Computed values

Compound, Symmetry, Case, Theory, Remark, Result
α-Al2O3, -, "C atom occupying an Al lattice site paired with a Hf atom occupying an Al lattice site, charge +2, atom: O with 1 C at 1.30 Å and 1 Al at 2.01 Å, 1.3 Å from the defect", r2SCAN ΔSCF, such values missed their lab check, O 1s XPS chemical shift relative to the defect-free host 3.15 eV; initial-state contribution to the O 1s core-level shift relative to the perfect crystal 3.25 eV; core-hole screening component of the oxygen 1s XPS chemical shift vs. the defect-free crystal -0.10 eV
"bare W(110) following nitrogen adsorption, 1.2 × 10¹⁴ cm⁻² N added", -, "reaction N(g) → N(surface), 0.85 nm² cell", RPBE//r2SCAN+rVV10, r2SCAN+rVV10 missed its lab check, average reaction energy from zero to this coverage -6.60 eV
a regular Si-O bond near the interface of orthorhombic HfO2(100) on amorphous SiO2, -, "0.6 Å into the amorphous SiO2 from interface 1, total charge 0, reaction: among the atoms of Si-O + H2O, a step that breaks Hf-O, Hf-O and O-H and forms Hf-O and O-H", r2SCAN+rVV10, one path at one site in one model; a more direct path may be much lower; not checked against measurements, "ETS − E(site⁰) − E(H2O, gas) 0.57 eV"
Ga7AlAs8, F-43m, "W on Ga's site, an ordered alloy, on the 4a site with 4 As neighbours at a mean 2.46 Å", DD-RSH-CAM, -, "d_min(W–As), q = +1 2.45 Å; W displacement from the ideal lattice site, charge state +1 0.05 Å; d_min(W–As), q = 0 2.47 Å; W displacement from the ideal lattice site, charge state 0 0.10 Å; d_min(W–As), q = -1 2.41 Å; W displacement from the ideal lattice site, charge state -1 0.02 Å"
organosilicate glass (SiCOH) with CH3/Si = 1/3 (Si30C10O55H30 model), -, "reaction Si-CH3 + HBr → Si-Br + CH4 of one molecule with one Si-CH3 bond, at one 1.83 Å bond picked as typical, with the attacked Si bonded to 3 O and 1 C, and the leaving C to 3 H and 1 Si at angles of 110°, 110° and 112° to the bond, with the molecule beside it, before it reacts", r2SCAN+rVV10, the glass is a bond-switching model, Si(attacked)–C(leaving) distance 1.84 Å; d(Si–Br) between the attacked atom and the Br from the molecule 3.73 Å; distance between the Br of the molecule and the transferred H 1.44 Å; distance between the leaving C and the transferred H 2.87 Å
single interstitial Sn atom in a-LaAlO3, -, "charge +1, mean over cells' lowest sites", r²SCAN, this method missed its lab check; a learned potential made the glass, nearest-neighbor distance of Sn 2.13 Å
entrance-channel complex of the gas-phase ReCl5 + Al(CH3)3 → Re(CH3)Cl4 + Al(CH3)2Cl exchange reaction, -, triplet, r2SCAN-D4//ωB97X-D3(BJ), not checked against measurements; strong spin-orbit coupling is left out, ΔH(298 K) relative to separated reactants -34.7 kJ/mol
a-InZnO (In:Zn = 1:3), -, metal atom (of those within 4 Å) whose 1s level changes most at an O vacancy (charge +2), HSE06 on r2SCAN geometries, such values missed their lab check; a learned potential made the glass; some sites include a lasting rearrangement of the glass, "magnitude of the ⁶⁷Zn quadrupole coupling constant C_Q, averaged over 31 sites where the metal is Zn 42.2 MHz; unsigned ⁶⁷Zn QCC (C_Q), min. over 31 Zn sites 15.1 MHz; ⁶⁷Zn NMR quadrupolar coupling magnitude abs(C_Q), highest of 31 Zn sites 63.8 MHz; site-to-site variation in the absolute ⁶⁷Zn quadrupole coupling constant C_Q (1σ, 31 zinc sites) 16.0 MHz; magnitude of the ⁶⁷Zn quadrupole coupling constant C_Q (e²qQ/h), mean of 18 sites bonded to 3 O 54.8 MHz; magnitude of the ⁶⁷Zn quadrupole coupling constant C_Q (e²qQ/h), mean of 13 sites bonded to 4 O 24.8 MHz"
"AlN(0001) surface precovered with 3/4 ML OH and 1/4 ML H2O atop Al, with 6.0 HCl per nm² then adsorbed", -, 1.00 nm² cell, r2SCAN+rVV10, "a rebuilt layer, which a real surface needn't reach; the polar slab has an unscreened field; the starting surface has a lower form", "Q_Bader (mean, before modification) of surface Al that ends up bonded to 1 added Cl 2.52 e; mean Bader charge of surface Al bonded to 1 added Cl, after modification 2.50 e; initial mean bond distance to back-bonded N neighbors, intact bonds, for surface Al that takes up 1 added Cl 1.895 Å; mean bond distance from surface Al carrying 1 added Cl to its back-bonded N neighbours, intact bonds, after modification 1.871 Å"
Ru(10-10) with 1.1 Cl per nm² on its terrace, -, "etch step *RuOCl2 + *Cl → RuOCl3(g) (the Ru is an adatom, and takes Cl from the terrace), 0.92 nm² cell", RPBE//r2SCAN+rVV10, not checked against measurements; its electronic state is in doubt; r2SCAN+rVV10's magnetism here may be an artefact; the open-shell product is less sure, energy change of reaction through to fully separated products 5.79 eV; ΔE_des of the gaseous product 5.23 eV
oxidative reaction between the HO2⁻ ion and the Si–H bond of SiH(SiH3)F–H (a molecular model of silicon) in aqueous medium, -, "3 further explicit waters, etchant at 1 mol/L, multistep oxidation", ωB97M-V/SMD//B3LYP-D4, this method missed its lab check, "ΔGIM relative to the sum of the isolated reactants (adduct intermediate, T = 25 °C) -33.5 kJ/mol; G_rel of the product complex (25 °C, reference: infinitely separated reactants) -454.9 kJ/mol"
interstitial H in a non-crystalline In-Al-Zn mixed oxide (In:Al:Zn = 3:1:2 by moles of metal), -, -, DD-PBE0, a learned potential made the glass; leaves out levels buried in the valence band, "inter-site standard deviation of the occupied Kohn-Sham eigenvalue of H, charge -1 0.20 eV"
reactant-side complex in the gas-phase protolytic ligand exchange RhF6 + HN(CH3)2 → Rh(N(CH3)2)F5 + HF, -, quartet, ωB97M-V//ωB97X-D3(BJ), not checked against measurements, ΔH(298 K) relative to separated reactants -283.8 kJ/mol
bare amorphous HfO2, -, "etch step NF3(g) → 2 F (each on 1 Hf) + NF (on 1 O), with the surface's Hf-O parted (NF3 breaking its N-F bond), 1.19 nm² cell", rev-vdW-DF2//r2SCAN+rVV10, not checked against measurements; one patch of a glass that a learned potential made, "pre-reaction adsorption energy, negative for a bound state -0.41 eV; product energy with respect to the separated reactants -4.69 eV"
interface-adjacent O vacancy in the SiO2/4H-SiC(1-100) heterostructure, -, "0.4 Å into the amorphous SiO2 from interface 1, at a site bonded to 2 Si", r²SCAN, one site in one model; a metastable level in HSE06; the same calculation in HSE06 missed its lab check, "ε(+2/+1) − E_VBM, 4H-SiC 0.19 eV"
hexagonal La2O3, -, "Co atom occupying a La lattice site, charge +1, spin 5/2, about C3v symmetry, nucleus: La with 7 O at 2.34 to 2.82 Å, 5.34 Å from the atom with the most spin", PBEsol on HSE06 geometries, -, Voronoi spin population of the atom 0.002 electrons
amorphous In-Ga-Zn-O (In:Ga:Zn = 2:1:1), -, "O atom (bonded to 1 In, 1 Ga and 1 Zn; 2.55 Å from the defect) at an O vacancy holding one H (charge -1; as H on metal; the missing O was bonded to 1 In and 2 Ga; nearest metals Ga at 1.9 Å, Ga at 2.0 Å, In at 2.3 Å, In at 3.0 Å and Zn at 3.5 Å)", LAK on r2SCAN geometries, "such values missed their lab check; a learned potential made the glass; it may ionize in a larger cell; metals trap two of the electrons, and in HSE06 such forms are almost never as stable as charge +1", ¹⁷O QCC (C_Q) 4.14 MHz
the gas-phase protolysis Hf(OH)3I + H2O → Hf(OH)4 + HI, -, -, transition-state theory with Eckart tunneling on ωB97M-V//ωB97X-D3(BJ), this method missed its lab check on rates, log10(k∞/k_coll) at 100 °C -7.3; log10(k∞/k_coll) at 200 °C -6.6; log10(k∞/k_coll) at 300 °C -6.2; log10(k∞/k_coll) at 400 °C -5.8
cubic BN, -, "B-vacancy-assisted migration of B-site La, path: the lowest for long-range travel, charge -3", r²SCAN, not checked against measurements, "activation barrier for hopping 4.96 eV; ΔVm (> 0 if the migration barrier rises under compression) 0.3 Å^3; strain derivative of the migration barrier for biaxial strain in the (001) plane (tensile positive), minimum over orientations -138 meV/%; dE_m/dε for in-plane biaxial strain, (001) plane (ε > 0 in tension, max. over orientations) 196 meV/%; (∂Em/∂ε)_min over orientations, uniaxial stress along [110], tension positive -152 meV/%; maximum strain derivative of the migration barrier over orientations, uniaxial stress along [110] (tensile strain positive) 186 meV/%"
EtCp adsorbed on Ni/Si-terminated NiSi(111) precovered with 1.9 (EtCp) per nm², -, 1.54 nm² cell, rev-vdW-DF2, -, "shortest C–Si bond length between adsorbate and surface 1.95 Å; r_max(C–C), adsorbate-internal bonds 1.56 Å"
the reaction CH3NC(CH3)O* + O* → CH3C(O)NCH2* + OH* on Ni(111), -, -, r2SCAN+rVV10//rev-vdW-DF2, not checked against measurements, "reaction energy E_rxn, non-interacting separate adsorbates -0.03 eV"
unsupported 12-cation-layer (011) slab cleaved from ferroelectric o-ZrO2 (Pca21), -, "polar axis c, with 3 H2O taken up on each face and 1 × (H⁺ taken off on the positive face and H⁺ added on the negative face) per 38 Å² cell", r2SCAN+rVV10, not checked against measurements, mean Bader charge of H2O bound to no cations (at the polarization's negative face) 0.00 e
C, Fd-3m, "Pd on C's site, net spin 3 μB at charge -1 and 2 μB at charge -2", HISS, such values missed their lab check, "reorganization energy in charge state -1, from the optimized geometry of charge state -2 0.18 eV; electron–phonon coupling strength (Huang–Rhys factor) in charge state -1, from the geometry of charge state -2 4.9; effective phonon frequency ħΩ for charge state -1 in the -1/-2 configuration coordinate diagram 37 meV; reorganization energy in charge state -2, from the optimized geometry of charge state -1 0.20 eV; electron–phonon coupling strength (Huang–Rhys factor) in charge state -2, from the geometry of charge state -1 5.1; effective phonon frequency ħΩ for charge state -2 in the -1/-2 configuration coordinate diagram 39 meV"
HfO2/SiO2 on Si0.75Ge0.25(001) pseudomorphically strained to Si, -, model's 18 Hf atoms bonded to six O in the amorphous HfO2 in a stack, PBEsol on HSE06 geometries, atoms' shifts narrowly missed their lab check; one small model of the interface; the alloy is an ordered stand-in; the frozen core made Hf's shifts 21% too large in test molecules, avg. initial-state Hf 4f CLS vs. mean BE in the a-HfO2 interior -0.04 eV; lowest value of the initial-state Hf 4f core-level shift (CLS) with the mean line inside the a-HfO2 layer taken as zero -0.41 eV; max. initial-state Hf 4f BE shift (vs. mean BE inside the a-HfO2) 0.23 eV